DFT results

compound; method; remark; result
a-Al2O3 with a crystalline Zr3NbN4 overlayer; r2SCAN; a learned potential made the glass; "Φm,vac (separated metal slab) 2.336 eV; unrelaxed work of separation 1.524 J m-2"
C49-TiSi2/ZnO(10-10) Schottky junction; r²SCAN with HSE06 band edges; this method failed its lab check; "barrier height ΦBn -0.37 eV; barrier height ΦBp 2.86 eV"
a-Sc0.6Ti0.4O1.7 gate dielectric on Ge; r²SCAN with hybrid band edges; "a learned potential made the glass; this method failed its lab check"; "band offset CBM(Sc0.6Ti0.4O1.7) − CBM(Ge) 1.758 eV; band offset VBM(Ge) − VBM(Sc0.6Ti0.4O1.7) 2.856 eV"
VRh3/diamond(110) Schottky junction; r2SCAN; -; areal energy density of the interface 3.48 J m-2
ErBi on InGaP2(110); r2SCAN; -; areal energy density of the interface 0.25 J m-2
PrH2(110) on PbO(100); r²SCAN+rVV10; -; "smallest cross-interface atomic separation 3.01 angstrom; interface dipole -0.72 eV"
CdOs on amorphous HfO2; r²SCAN with HSE06 band edges; "a learned potential made the glass; doubtful"; barrier height ΦBp 4.037 eV
P213 ZrOS(110) on P63/mmc WS2(0001); r²SCAN+rVV10 with HSE06 band edges; -; "band offset VBM(ZrOS) − VBM(WS2) -1.52 eV; band offset CBM(ZrOS) − CBM(WS2) 0.46 eV"